{"formula": "SrCu5P2", "sg": "Immm", "xc": "r²SCAN", "net magnetization [Bohr magnetons per atom]": 0.00}
{"formula": "BiInTe", "sg": "Pnma", "xc": "HSEsol", "net magnetization [Bohr magnetons per atom]": 0.00}